Relaxed structures from a DFT study of the reaction O-H* + Si2Cl6 → O-Si(SiCl3)Cl2* + HCl (first ligand exchange; SiCl3 = trichlorosilyl) on hydroxylated MgO(111), with 13.1 bridging OH per nm²

They can include metastable forms, forms that only their symmetry keeps from distorting, and reference structures, such as a clean host or a free molecule. Many lattices were held, and may come from another functional. Learned potentials proposed many of the starting structures, and made any amorphous part.

A slab (6 Cl, 24 H, 36 Mg, 48 O and 2 Si atoms), relaxed in r2SCAN+rVV10 with the first 36 atoms held:
116
Lattice="10.2758 0 0 -5.1379 8.8991 0 0 0 27.5" pbc="T T F"
H 0.854 1.482 6
H 5.992 1.482 6
H 3.423 2.966 6
H 8.561 2.966 6
H 0.854 4.449 6
H 5.992 4.449 6
H -1.714 5.932 6
H 3.423 5.932 6
H 0.854 7.415 6
H 5.992 7.415 6
H -1.715 8.898 6
H 3.424 8.898 6
O 0.855 1.48 6.954
O 5.993 1.48 6.954
O 3.424 2.963 6.954
O 8.562 2.963 6.954
O 0.855 4.446 6.954
O 5.993 4.446 6.954
O -1.714 5.929 6.954
O 3.424 5.929 6.954
O 0.855 7.412 6.954
O 5.993 7.412 6.954
O -1.714 8.896 6.954
O 3.424 8.896 6.954
Mg 2.567 1.48 8.017
Mg 7.705 1.48 8.017
Mg -0.002 2.963 8.017
Mg 5.136 2.963 8.017
Mg 2.567 4.446 8.017
Mg 7.705 4.446 8.017
Mg -0.002 5.93 8.017
Mg 5.136 5.93 8.017
Mg -2.57 7.413 8.017
Mg 2.567 7.413 8.017
Mg -0.002 8.896 8.017
Mg 5.136 8.896 8.017
O 4.28 1.481 9.231
O 9.417 1.48 9.23
O 1.711 2.964 9.231
O 6.848 2.963 9.231
O -0.858 4.447 9.23
O 4.28 4.447 9.232
O 1.712 5.93 9.232
O 6.848 5.93 9.231
O -0.857 7.413 9.231
O 4.279 7.412 9.232
O -3.427 8.896 9.231
O 1.712 8.895 9.232
Mg 0.854 1.481 10.439
Mg 5.993 1.48 10.442
Mg 3.423 2.963 10.439
Mg 8.561 2.963 10.441
Mg 0.855 4.447 10.439
Mg 5.993 4.447 10.439
Mg -1.714 5.931 10.44
Mg 3.424 5.93 10.44
Mg 0.855 7.413 10.441
Mg 5.992 7.413 10.44
Mg -1.713 8.896 10.442
Mg 3.423 8.896 10.441
O 2.567 1.482 11.649
O -0.001 2.963 11.647
O 2.567 4.445 11.648
O 7.704 4.447 11.649
O -0.002 5.931 11.646
O 5.138 5.93 11.648
O -2.571 7.412 11.648
O 5.135 8.898 11.646
O 7.705 1.48 11.651
O 5.137 2.963 11.65
O 2.569 7.411 11.652
O -0.001 8.897 11.651
Mg 4.28 1.482 12.866
Mg 9.418 1.479 12.866
Mg 1.711 2.964 12.867
Mg 6.848 2.965 12.867
Mg -0.859 4.447 12.859
Mg 4.28 4.446 12.856
Mg 1.71 5.929 12.864
Mg 6.849 5.93 12.869
Mg -0.857 7.413 12.867
Mg 4.282 7.413 12.864
Mg -3.427 8.897 12.859
Mg 1.712 8.894 12.871
O 0.856 1.477 13.922
O 5.992 1.48 13.926
O -1.712 2.965 13.92
O 3.424 2.968 13.927
O 0.851 4.445 13.918
O 5.989 4.448 13.928
O -1.711 5.927 13.924
O 3.424 5.93 13.919
O -4.28 7.416 13.919
O 0.854 7.408 13.928
O -1.716 8.898 13.92
O 3.429 8.894 13.927
H 3.385 0.001 14.873
H 0.832 1.485 14.876
H 5.995 1.484 14.881
H -1.699 3.005 14.874
H 3.425 2.959 14.881
H 0.831 4.498 14.87
H 5.98 4.451 14.883
H 3.469 5.829 14.866
H -1.711 5.944 14.879
H 0.866 7.409 14.882
H 5.955 7.462 14.871
H 3.424 8.884 14.882
Cl 2.197 4.761 17.185
Cl 5.066 6.423 17.192
Cl 2.183 8.09 17.255
Si 3.153 6.417 17.882
Si 3.177 6.365 20.206
Cl 4.104 4.668 20.833
Cl 1.265 6.392 20.895
Cl 4.18 7.989 20.901

A slab (6 Cl, 24 H, 36 Mg, 48 O and 2 Si atoms), relaxed in r2SCAN+rVV10 with the first 36 atoms held:
116
Lattice="10.2758 0 0 -5.1379 8.8991 0 0 0 27.5" pbc="T T F"
H 0.854 1.482 6
H 5.992 1.482 6
H 3.423 2.966 6
H 8.561 2.966 6
H 0.854 4.449 6
H 5.992 4.449 6
H -1.714 5.932 6
H 3.423 5.932 6
H 0.854 7.415 6
H 5.992 7.415 6
H -1.715 8.898 6
H 3.424 8.898 6
O 0.855 1.48 6.954
O 5.993 1.48 6.954
O 3.424 2.963 6.954
O 8.562 2.963 6.954
O 0.855 4.446 6.954
O 5.993 4.446 6.954
O -1.714 5.929 6.954
O 3.424 5.929 6.954
O 0.855 7.412 6.954
O 5.993 7.412 6.954
O -1.714 8.896 6.954
O 3.424 8.896 6.954
Mg 2.567 1.48 8.017
Mg 7.705 1.48 8.017
Mg -0.002 2.963 8.017
Mg 5.136 2.963 8.017
Mg 2.567 4.446 8.017
Mg 7.705 4.446 8.017
Mg -0.002 5.93 8.017
Mg 5.136 5.93 8.017
Mg -2.57 7.413 8.017
Mg 2.567 7.413 8.017
Mg -0.002 8.896 8.017
Mg 5.136 8.896 8.017
O 1.711 0 9.232
O -0.856 1.482 9.233
O 4.28 1.477 9.227
O 1.713 2.968 9.239
O 6.851 2.961 9.228
O -0.861 4.445 9.229
O 4.28 4.448 9.239
O 1.711 5.93 9.237
O 6.839 5.931 9.241
O -0.862 7.413 9.229
O 4.282 7.412 9.24
O 1.716 8.889 9.239
Mg 8.566 0.01 10.444
Mg 5.996 1.472 10.447
Mg 3.421 2.943 10.431
Mg 0.84 4.441 10.438
Mg 6.007 4.437 10.433
Mg 3.423 5.934 10.441
Mg -4.275 7.425 10.445
Mg 0.841 7.418 10.439
Mg 0.855 1.484 10.456
Mg 8.564 2.963 10.454
Mg -1.718 5.93 10.451
Mg -1.715 8.895 10.454
O 0.004 0.009 11.643
O 7.709 1.477 11.65
O 5.144 2.944 11.618
O 7.696 4.448 11.649
O -0.019 5.927 11.626
O 0 8.892 11.645
O 2.571 1.487 11.654
O 0.001 2.972 11.657
O 2.584 4.478 11.677
O 5.093 5.929 11.705
O -2.579 7.414 11.651
O 2.592 7.379 11.684
Mg 4.312 4.344 12.763
Mg 1.623 5.933 12.796
Mg 4.317 7.498 12.837
Mg 1.719 0.004 12.903
Mg 6.844 0.006 12.888
Mg 4.276 1.471 12.903
Mg 9.41 1.491 12.912
Mg 1.705 2.961 12.896
Mg 6.852 2.965 12.881
Mg -0.855 4.447 12.91
Mg -3.415 5.935 12.884
Mg -0.862 7.416 12.901
O 0.852 1.485 13.935
O 5.991 1.494 13.926
O 3.431 3.006 13.9
O 8.546 2.98 13.94
O 0.898 4.482 13.911
O 5.922 4.48 13.9
O -1.72 5.929 13.932
O 0.879 7.388 13.877
O 5.973 7.402 13.917
O -1.712 8.896 13.942
O 3.421 8.877 13.914
H 6.07 4.385 14.847
H 4.605 5.652 14.804
H 0.993 7.381 14.832
H 0.858 1.487 14.892
H 6.007 1.475 14.883
H 8.568 2.954 14.896
H 3.389 3.095 14.855
H 0.991 4.494 14.866
H -1.739 5.931 14.889
H -4.264 7.391 14.876
H 3.327 8.749 14.861
H -1.659 8.891 14.897
O 3.714 6.002 15.01
Si 3.54 5.913 16.712
Cl 2.147 7.618 16.668
Cl 5.779 5.454 16.826
Cl 2.431 4.114 16.854
Si 3.729 6.289 19.042
Cl 4.8 8.008 19.362
Cl 1.902 6.501 19.934
Cl 4.657 4.754 20.02

A slab (6 Cl, 24 H, 36 Mg, 48 O and 2 Si atoms), relaxed in r2SCAN+rVV10 with the first 36 atoms held:
116
Lattice="10.2758 0 0 -5.1379 8.8991 0 0 0 27.5" pbc="T T F"
H 0.854 1.482 6
H 5.992 1.482 6
H 3.423 2.966 6
H 8.561 2.966 6
H 0.854 4.449 6
H 5.992 4.449 6
H -1.714 5.932 6
H 3.423 5.932 6
H 0.854 7.415 6
H 5.992 7.415 6
H -1.715 8.898 6
H 3.424 8.898 6
O 0.855 1.48 6.954
O 5.993 1.48 6.954
O 3.424 2.963 6.954
O 8.562 2.963 6.954
O 0.855 4.446 6.954
O 5.993 4.446 6.954
O -1.714 5.929 6.954
O 3.424 5.929 6.954
O 0.855 7.412 6.954
O 5.993 7.412 6.954
O -1.714 8.896 6.954
O 3.424 8.896 6.954
Mg 2.567 1.48 8.017
Mg 7.705 1.48 8.017
Mg -0.002 2.963 8.017
Mg 5.136 2.963 8.017
Mg 2.567 4.446 8.017
Mg 7.705 4.446 8.017
Mg -0.002 5.93 8.017
Mg 5.136 5.93 8.017
Mg -2.57 7.413 8.017
Mg 2.567 7.413 8.017
Mg -0.002 8.896 8.017
Mg 5.136 8.896 8.017
O 1.711 0 9.229
O -0.856 1.482 9.228
O 4.281 1.478 9.227
O 1.714 2.97 9.237
O 6.849 2.962 9.226
O -0.86 4.447 9.227
O 4.28 4.448 9.24
O 1.713 5.93 9.239
O 6.839 5.93 9.239
O -0.86 7.413 9.226
O 4.281 7.41 9.24
O 1.716 8.888 9.237
Mg 8.565 0.009 10.44
Mg 5.995 1.474 10.445
Mg 3.421 2.946 10.434
Mg 8.563 2.965 10.447
Mg 0.843 4.44 10.439
Mg 6.003 4.438 10.434
Mg -1.716 5.931 10.445
Mg 3.426 5.933 10.444
Mg -4.276 7.423 10.441
Mg 0.842 7.418 10.437
Mg 0.857 1.485 10.451
Mg -1.714 8.895 10.45
O 0.001 0.006 11.631
O 2.571 1.486 11.649
O 7.708 1.48 11.64
O 5.144 2.947 11.623
O 0.001 2.972 11.648
O 7.699 4.448 11.645
O -0.016 5.93 11.623
O -2.575 7.414 11.641
O 0.002 8.891 11.645
O 2.584 4.475 11.681
O 5.096 5.925 11.708
O 2.593 7.384 11.689
Mg 4.302 4.342 12.782
Mg 1.63 5.932 12.797
Mg 4.315 7.5 12.836
Mg 1.718 0.002 12.888
Mg 6.843 0.01 12.887
Mg -0.862 1.497 12.882
Mg 4.276 1.464 12.897
Mg 1.705 2.956 12.91
Mg 6.853 2.967 12.875
Mg -0.854 4.444 12.899
Mg -3.404 5.938 12.871
Mg -0.854 7.415 12.897
O 0.844 1.475 13.918
O 5.992 1.499 13.919
O 3.431 2.984 13.907
O 8.547 2.972 13.933
O 0.894 4.474 13.899
O 5.936 4.486 13.911
O -1.711 5.928 13.926
O 0.896 7.4 13.887
O 5.975 7.401 13.905
O -1.716 8.888 13.934
O 3.424 8.886 13.909
H 4.695 5.709 14.592
O 3.736 5.891 14.765
H 0.919 7.29 14.843
H 8.491 0.088 14.858
H 0.804 1.434 14.874
H 6.008 1.463 14.875
H -1.695 2.95 14.89
H 3.457 3.044 14.864
H 6.113 4.394 14.854
H 0.906 4.594 14.853
H -1.752 5.933 14.883
H -4.208 7.416 14.862
H -1.71 8.886 14.891
Si 3.617 5.866 16.445
Cl 1.416 6.021 16.627
Cl 5.935 5.78 16.737
Cl 0.339 0.169 17.118
Cl 7.407 0.369 17.134
Cl 3.543 3.918 17.205
Si 3.803 7.941 17.569
Cl 3.785 7.59 19.569

A slab (6 Cl, 24 H, 36 Mg, 48 O and 2 Si atoms), relaxed in r2SCAN+rVV10 with the first 36 atoms held:
116
Lattice="10.2758 0 0 -5.1379 8.8991 0 0 0 27.5" pbc="T T F"
H 0.854 1.482 6
H 5.992 1.482 6
H 3.423 2.966 6
H 8.561 2.966 6
H 0.854 4.449 6
H 5.992 4.449 6
H -1.714 5.932 6
H 3.423 5.932 6
H 0.854 7.415 6
H 5.992 7.415 6
H -1.715 8.898 6
H 3.424 8.898 6
O 0.855 1.48 6.954
O 5.993 1.48 6.954
O 3.424 2.963 6.954
O 8.562 2.963 6.954
O 0.855 4.446 6.954
O 5.993 4.446 6.954
O -1.714 5.929 6.954
O 3.424 5.929 6.954
O 0.855 7.412 6.954
O 5.993 7.412 6.954
O -1.714 8.896 6.954
O 3.424 8.896 6.954
Mg 2.567 1.48 8.017
Mg 7.705 1.48 8.017
Mg -0.002 2.963 8.017
Mg 5.136 2.963 8.017
Mg 2.567 4.446 8.017
Mg 7.705 4.446 8.017
Mg -0.002 5.93 8.017
Mg 5.136 5.93 8.017
Mg -2.57 7.413 8.017
Mg 2.567 7.413 8.017
Mg -0.002 8.896 8.017
Mg 5.136 8.896 8.017
O 1.711 0 9.228
O 4.283 1.486 9.234
O 9.421 1.477 9.226
O 1.716 2.969 9.234
O 6.845 2.961 9.229
O -0.862 4.446 9.227
O 4.28 4.449 9.245
O 1.714 5.93 9.233
O 6.839 5.929 9.236
O -0.858 7.414 9.224
O 4.282 7.407 9.241
O 1.715 8.889 9.234
Mg 0.857 1.481 10.446
Mg 5.993 1.473 10.439
Mg -1.707 2.957 10.432
Mg 3.421 2.957 10.447
Mg 0.851 4.447 10.444
Mg 5.993 4.439 10.436
Mg -1.709 5.932 10.432
Mg 3.414 5.939 10.441
Mg -4.282 7.425 10.44
Mg 0.85 7.413 10.447
Mg -1.712 8.898 10.445
Mg 3.429 8.895 10.45
O 5.137 0.005 11.639
O 7.709 1.474 11.622
O 0.005 2.96 11.631
O 7.679 4.444 11.639
O -0.005 5.928 11.626
O -2.57 7.414 11.621
O 5.14 8.887 11.648
O 2.572 1.485 11.651
O 5.143 2.985 11.682
O 2.568 4.47 11.671
O 5.124 5.913 11.706
O 2.584 7.392 11.68
Mg 6.902 2.92 12.826
Mg 4.233 4.476 12.815
Mg -3.396 5.951 12.81
Mg 6.845 0.003 12.869
Mg -0.842 1.484 12.881
Mg 4.282 1.463 12.893
Mg 1.712 2.952 12.887
Mg -0.849 4.438 12.86
Mg 1.678 5.939 12.881
Mg -0.869 7.402 12.881
Mg 4.282 7.436 12.91
Mg -3.429 8.885 12.879
O 0.874 1.468 13.927
O 6.001 1.509 13.929
O -1.703 2.955 13.892
O 3.49 3.005 13.916
O 0.873 4.441 13.91
O -1.738 5.909 13.88
O 5.995 7.348 13.897
O 0.848 7.432 13.885
O -1.723 8.89 13.921
O 3.417 8.895 13.913
O 6.024 4.331 14.18
O 3.435 5.933 14.194
H 5.384 3.71 14.583
H 8.493 0.238 14.839
H -1.78 3.152 14.837
H -1.792 5.739 14.835
H -4.069 7.392 14.831
H 0.786 7.377 14.839
H 6.118 1.428 14.876
H 0.798 1.456 14.882
H 3.309 2.987 14.858
H 0.709 4.477 14.854
H -1.724 8.835 14.876
H 6.664 4.496 15.02
Si 3.389 6.001 15.788
Cl -2.568 4.5 16.478
Cl 1.478 6.13 16.618
Cl 4.099 4.282 16.705
Cl -3.97 8.203 16.958
Cl 8.411 0.554 17.074
Si 4.328 7.686 17.182
Cl 4.126 6.988 19.076

A slab (6 Cl, 24 H, 36 Mg, 48 O and 2 Si atoms), relaxed in r2SCAN+rVV10 with the first 36 atoms held:
116
Lattice="10.2758 0 0 -5.1379 8.8991 0 0 0 27.5" pbc="T T F"
H 0.854 1.482 6
H 5.992 1.482 6
H 3.423 2.966 6
H 8.561 2.966 6
H 0.854 4.449 6
H 5.992 4.449 6
H -1.714 5.932 6
H 3.423 5.932 6
H 0.854 7.415 6
H 5.992 7.415 6
H -1.715 8.898 6
H 3.424 8.898 6
O 0.855 1.48 6.954
O 5.993 1.48 6.954
O 3.424 2.963 6.954
O 8.562 2.963 6.954
O 0.855 4.446 6.954
O 5.993 4.446 6.954
O -1.714 5.929 6.954
O 3.424 5.929 6.954
O 0.855 7.412 6.954
O 5.993 7.412 6.954
O -1.714 8.896 6.954
O 3.424 8.896 6.954
Mg 2.567 1.48 8.017
Mg 7.705 1.48 8.017
Mg -0.002 2.963 8.017
Mg 5.136 2.963 8.017
Mg 2.567 4.446 8.017
Mg 7.705 4.446 8.017
Mg -0.002 5.93 8.017
Mg 5.136 5.93 8.017
Mg -2.57 7.413 8.017
Mg 2.567 7.413 8.017
Mg -0.002 8.896 8.017
Mg 5.136 8.896 8.017
O 1.711 0 9.229
O 4.283 1.486 9.234
O 9.42 1.477 9.227
O 1.716 2.969 9.235
O 6.845 2.961 9.23
O -0.862 4.445 9.228
O 4.28 4.449 9.245
O 1.714 5.93 9.234
O 6.84 5.929 9.237
O -0.858 7.414 9.224
O 4.282 7.407 9.241
O 1.715 8.889 9.235
Mg 3.426 -0.001 10.445
Mg 0.857 1.48 10.447
Mg 5.992 1.474 10.439
Mg -1.707 2.957 10.433
Mg 3.421 2.958 10.448
Mg 0.851 4.447 10.445
Mg 5.992 4.438 10.437
Mg -1.709 5.932 10.432
Mg 3.414 5.939 10.443
Mg -4.283 7.425 10.441
Mg 0.85 7.413 10.447
Mg 3.429 8.895 10.451
O 5.137 0.005 11.64
O 7.709 1.474 11.624
O 0.004 2.96 11.633
O 7.679 4.443 11.639
O -0.005 5.928 11.627
O -2.57 7.415 11.621
O 5.139 8.888 11.65
O 2.572 1.485 11.651
O 5.143 2.984 11.683
O 2.567 4.47 11.671
O 5.123 5.913 11.707
O 2.584 7.394 11.681
Mg 6.903 2.922 12.825
Mg 4.232 4.478 12.82
Mg -3.397 5.95 12.81
Mg 6.844 0.004 12.869
Mg -0.842 1.485 12.884
Mg 4.28 1.463 12.893
Mg 1.712 2.951 12.887
Mg -0.848 4.439 12.863
Mg 1.678 5.94 12.882
Mg -0.87 7.402 12.88
Mg 4.282 7.436 12.912
Mg -3.429 8.884 12.88
O 0.874 1.467 13.927
O 5.999 1.509 13.929
O -1.705 2.957 13.897
O 3.486 3.002 13.914
O 0.874 4.441 13.91
O -1.738 5.91 13.88
O 5.996 7.346 13.898
O 0.848 7.433 13.886
O -1.722 8.89 13.922
O 3.416 8.897 13.916
O 6.013 4.326 14.177
O 3.434 5.933 14.193
H 5.39 3.683 14.57
H 8.492 0.236 14.843
H -1.787 3.157 14.841
H -1.801 5.745 14.834
H -4.071 7.389 14.833
H 0.785 7.374 14.84
H 0.804 1.448 14.882
H 6.119 1.419 14.875
H 3.304 2.987 14.856
H 0.711 4.474 14.854
H -1.722 8.831 14.877
H 6.643 4.508 15.021
Si 3.385 5.992 15.788
Cl -2.6 4.547 16.481
Cl 1.474 6.126 16.617
Cl 4.086 4.27 16.703
Cl -3.979 8.221 16.954
Cl 8.383 0.53 17.093
Si 4.326 7.676 17.184
Cl 4.145 6.965 19.076

A slab (6 Cl, 24 H, 36 Mg, 48 O and 2 Si atoms), relaxed in r2SCAN+rVV10 with the first 36 atoms held:
116
Lattice="10.2758 0 0 -5.1379 8.8991 0 0 0 27.5" pbc="T T F"
H 0.854 1.482 6
H 5.992 1.482 6
H 3.423 2.966 6
H 8.561 2.966 6
H 0.854 4.449 6
H 5.992 4.449 6
H -1.714 5.932 6
H 3.423 5.932 6
H 0.854 7.415 6
H 5.992 7.415 6
H -1.715 8.898 6
H 3.424 8.898 6
O 0.855 1.48 6.954
O 5.993 1.48 6.954
O 3.424 2.963 6.954
O 8.562 2.963 6.954
O 0.855 4.446 6.954
O 5.993 4.446 6.954
O -1.714 5.929 6.954
O 3.424 5.929 6.954
O 0.855 7.412 6.954
O 5.993 7.412 6.954
O -1.714 8.896 6.954
O 3.424 8.896 6.954
Mg 2.567 1.48 8.017
Mg 7.705 1.48 8.017
Mg -0.002 2.963 8.017
Mg 5.136 2.963 8.017
Mg 2.567 4.446 8.017
Mg 7.705 4.446 8.017
Mg -0.002 5.93 8.017
Mg 5.136 5.93 8.017
Mg -2.57 7.413 8.017
Mg 2.567 7.413 8.017
Mg -0.002 8.896 8.017
Mg 5.136 8.896 8.017
O 4.28 1.48 9.228
O 9.419 1.479 9.228
O 1.715 2.968 9.235
O 6.848 2.962 9.227
O -0.858 4.447 9.226
O 4.279 4.449 9.238
O 1.715 5.93 9.238
O 6.842 5.93 9.235
O -0.858 7.413 9.227
O 4.278 7.411 9.238
O -3.428 8.896 9.23
O 1.714 8.89 9.236
Mg 0.856 1.481 10.44
Mg 5.991 1.48 10.439
Mg 3.426 2.961 10.444
Mg 8.561 2.963 10.435
Mg 0.853 4.446 10.443
Mg 5.994 4.443 10.443
Mg -1.715 5.929 10.438
Mg 0.85 7.412 10.442
Mg 5.992 7.414 10.445
Mg -1.714 8.896 10.439
Mg 3.425 8.897 10.444
Mg 3.425 5.931 10.45
O 2.567 1.481 11.643
O 7.703 1.481 11.64
O -0.001 2.961 11.637
O 5.135 2.96 11.64
O 7.704 4.446 11.635
O -0.002 5.93 11.635
O -2.57 7.411 11.64
O -0.001 8.896 11.642
O 5.133 8.893 11.644
O 2.579 4.464 11.682
O 5.116 5.933 11.686
O 2.578 7.398 11.688
Mg 6.842 0.003 12.865
Mg -0.854 1.484 12.856
Mg 4.278 1.478 12.869
Mg 1.707 2.952 12.879
Mg 6.855 2.96 12.862
Mg -0.862 4.44 12.858
Mg 4.292 4.429 12.863
Mg -3.411 5.925 12.871
Mg 1.684 5.929 12.863
Mg -0.86 7.412 12.867
Mg 4.291 7.436 12.883
Mg -3.426 8.892 12.858
O 0.852 1.467 13.912
O 5.993 1.483 13.924
O 3.424 2.974 13.918
O 8.563 2.952 13.924
O 0.857 4.441 13.896
O 5.997 4.446 13.894
O -1.701 5.928 13.917
O 0.863 7.417 13.911
O 5.989 7.391 13.916
O -1.719 8.894 13.922
O 3.422 8.891 13.926
O 3.422 5.95 14.19
H 8.41 0.328 14.809
H 5.996 4.367 14.846
H 0.788 4.454 14.849
H -4.107 7.52 14.846
H 0.822 1.45 14.867
H 5.977 1.471 14.88
H 3.454 2.923 14.872
H -1.718 3.046 14.876
H -1.72 5.858 14.871
H 0.748 7.384 14.86
H -1.712 8.885 14.878
Si 3.413 6.05 15.759
Cl 4.498 4.504 16.701
Cl 1.547 5.834 16.671
Cl -4.266 8.563 16.951
Cl 7.963 0.57 17.069
H 6.895 4.875 17.11
Cl -2.1 4.766 17.178
Si 4.09 7.846 17.15
Cl 3.979 7.144 19.063

A slab (6 Cl, 24 H, 36 Mg, 48 O and 2 Si atoms), relaxed in r2SCAN+rVV10 with the first 36 atoms held:
116
Lattice="10.2758 0 0 -5.1379 8.8991 0 0 0 27.5" pbc="T T F"
H 0.854 1.482 6
H 5.992 1.482 6
H 3.423 2.966 6
H 8.561 2.966 6
H 0.854 4.449 6
H 5.992 4.449 6
H -1.714 5.932 6
H 3.423 5.932 6
H 0.854 7.415 6
H 5.992 7.415 6
H -1.715 8.898 6
H 3.424 8.898 6
O 0.855 1.48 6.954
O 5.993 1.48 6.954
O 3.424 2.963 6.954
O 8.562 2.963 6.954
O 0.855 4.446 6.954
O 5.993 4.446 6.954
O -1.714 5.929 6.954
O 3.424 5.929 6.954
O 0.855 7.412 6.954
O 5.993 7.412 6.954
O -1.714 8.896 6.954
O 3.424 8.896 6.954
Mg 2.567 1.48 8.017
Mg 7.705 1.48 8.017
Mg -0.002 2.963 8.017
Mg 5.136 2.963 8.017
Mg 2.567 4.446 8.017
Mg 7.705 4.446 8.017
Mg -0.002 5.93 8.017
Mg 5.136 5.93 8.017
Mg -2.57 7.413 8.017
Mg 2.567 7.413 8.017
Mg -0.002 8.896 8.017
Mg 5.136 8.896 8.017
O 4.281 1.48 9.226
O 9.419 1.479 9.229
O 1.714 2.969 9.235
O 6.849 2.963 9.227
O -0.858 4.447 9.228
O 4.279 4.45 9.238
O 1.714 5.931 9.238
O 6.842 5.93 9.235
O -0.858 7.412 9.227
O 4.279 7.41 9.238
O -3.428 8.896 9.228
O 1.715 8.89 9.235
Mg 0.854 1.482 10.439
Mg 5.993 1.479 10.438
Mg 3.424 2.961 10.442
Mg 8.562 2.964 10.437
Mg 0.852 4.448 10.444
Mg 5.993 4.443 10.44
Mg -1.713 5.929 10.439
Mg 0.853 7.412 10.445
Mg 5.993 7.414 10.444
Mg -1.713 8.896 10.436
Mg 3.425 8.896 10.445
Mg 3.424 5.932 10.452
O 2.565 1.48 11.635
O 7.704 1.479 11.639
O -0.001 2.964 11.642
O 5.136 2.962 11.635
O 7.703 4.449 11.639
O -0.002 5.928 11.64
O -2.567 7.41 11.64
O -0.001 8.898 11.639
O 5.135 8.891 11.645
O 2.576 4.466 11.682
O 5.119 5.931 11.69
O 2.582 7.398 11.686
Mg 1.71 0.002 12.849
Mg 6.84 0.008 12.873
Mg 4.276 1.474 12.86
Mg 9.413 1.481 12.863
Mg 1.701 2.956 12.876
Mg 6.852 2.963 12.855
Mg -0.859 4.442 12.866
Mg 4.291 4.423 12.862
Mg -3.418 5.923 12.866
Mg 1.69 5.933 12.868
Mg -0.862 7.413 12.865
Mg 4.295 7.433 12.886
O 0.848 1.471 13.907
O 5.985 1.492 13.922
O 3.416 2.961 13.893
O 8.56 2.958 13.916
O 0.864 4.453 13.922
O 5.991 4.45 13.914
O -1.715 5.929 13.926
O 0.851 7.419 13.893
O 5.992 7.41 13.927
O -1.727 8.889 13.92
O 3.408 8.882 13.923
O 3.445 5.936 14.186
H 3.439 2.914 14.846
H -3.884 7.438 14.794
H 0.824 7.407 14.848
H 3.465 0.025 14.873
H 8.58 0.204 14.853
H 0.841 1.446 14.862
H 6.012 1.518 14.877
H 8.51 3.016 14.87
H 6.017 4.307 14.858
H 0.79 4.454 14.875
H -1.673 5.889 14.88
Si 3.519 5.977 15.757
Cl 4.219 4.227 16.673
Cl 1.684 6.247 16.707
Cl 9.756 0.532 16.929
Cl -3.407 7.021 17.026
Si 4.825 7.399 17.13
Cl 7.756 3.373 17.328
H 7.104 4.48 17.304
Cl 4.32 6.975 19.06

A slab (6 Cl, 24 H, 36 Mg, 48 O and 2 Si atoms), relaxed in r2SCAN+rVV10 with the first 36 atoms held:
116
Lattice="10.2758 0 0 -5.1379 8.8991 0 0 0 27.5" pbc="T T F"
H 0.854 1.482 6
H 5.992 1.482 6
H 3.423 2.966 6
H 8.561 2.966 6
H 0.854 4.449 6
H 5.992 4.449 6
H -1.714 5.932 6
H 3.423 5.932 6
H 0.854 7.415 6
H 5.992 7.415 6
H -1.715 8.898 6
H 3.424 8.898 6
O 0.855 1.48 6.954
O 5.993 1.48 6.954
O 3.424 2.963 6.954
O 8.562 2.963 6.954
O 0.855 4.446 6.954
O 5.993 4.446 6.954
O -1.714 5.929 6.954
O 3.424 5.929 6.954
O 0.855 7.412 6.954
O 5.993 7.412 6.954
O -1.714 8.896 6.954
O 3.424 8.896 6.954
Mg 2.567 1.48 8.017
Mg 7.705 1.48 8.017
Mg -0.002 2.963 8.017
Mg 5.136 2.963 8.017
Mg 2.567 4.446 8.017
Mg 7.705 4.446 8.017
Mg -0.002 5.93 8.017
Mg 5.136 5.93 8.017
Mg -2.57 7.413 8.017
Mg 2.567 7.413 8.017
Mg -0.002 8.896 8.017
Mg 5.136 8.896 8.017
O 1.712 0.001 9.23
O 4.279 1.478 9.226
O 9.419 1.481 9.228
O 1.716 2.972 9.24
O 6.851 2.96 9.224
O -0.86 4.447 9.227
O 4.278 4.447 9.239
O 1.714 5.927 9.24
O 6.842 5.931 9.234
O -0.861 7.413 9.228
O 4.279 7.413 9.237
O 1.715 8.888 9.238
Mg 8.564 0.009 10.442
Mg 5.998 1.471 10.444
Mg 3.421 2.947 10.431
Mg 8.564 2.96 10.448
Mg 0.842 4.445 10.443
Mg 6.013 4.439 10.424
Mg -1.718 5.933 10.449
Mg 3.42 5.934 10.442
Mg -4.273 7.423 10.44
Mg 0.842 7.415 10.444
Mg 0.854 1.484 10.454
Mg -1.716 8.895 10.451
O 0.004 0.009 11.632
O 7.708 1.473 11.649
O 5.146 2.944 11.61
O 0 2.968 11.644
O 7.698 4.446 11.639
O -0.014 5.932 11.627
O -0.002 8.895 11.643
O 2.571 1.493 11.656
O 2.59 4.475 11.715
O 5.106 5.933 11.67
O -2.579 7.417 11.652
O 2.586 7.376 11.686
Mg 4.369 4.377 12.744
Mg 1.624 5.94 12.84
Mg 4.316 7.48 12.806
Mg 6.837 0.005 12.896
Mg 4.272 1.484 12.868
Mg 9.412 1.477 12.908
Mg 1.69 2.951 12.901
Mg 6.865 2.96 12.888
Mg -0.873 4.443 12.869
Mg -3.417 5.932 12.903
Mg -0.867 7.427 12.9
Mg -3.43 8.893 12.906
O 3.42 0.028 13.934
O 0.852 1.474 13.928
O 5.968 1.499 13.923
O -1.711 2.964 13.932
O 3.416 3.079 13.942
O 0.857 4.458 13.909
O 5.97 4.454 13.882
O -1.708 5.932 13.919
O 0.858 7.401 13.899
O 5.947 7.392 13.904
O 3.423 8.847 13.905
H 3.177 4.651 14.579
O 3.301 5.634 14.745
H 3.669 2.855 14.849
H 5.864 4.37 14.835
H 0.65 4.529 14.843
H 0.856 1.535 14.884
H 5.994 1.505 14.881
H 8.547 2.984 14.889
H -1.7 5.91 14.876
H 0.963 7.413 14.855
H 5.894 7.377 14.862
H 3.367 8.789 14.864
H -1.693 8.893 14.89
Si 3.451 5.8 16.411
Cl 4.65 3.809 16.708
Cl 2.305 7.689 16.669
Cl 5.181 6.795 17.038
Cl -0.158 5.395 17.126
Cl 1.529 2.665 17.19
Si 1.734 4.679 17.597
Cl 2.019 4.902 19.594
